{"formula": "O impurity at the Σ9 (221)[1-10] symmetric tilt grain boundary in face-centered cubic Cu", "case": "replacing Cu at the grain-boundary plane, solute density 1/0.77 nm⁻²", "xc": "DFT (r2SCAN)", "remark": "this method missed its lab check", "energy change on moving the solute from an interstitial site in bulk Cu to the segregation site [eV]": -0.64}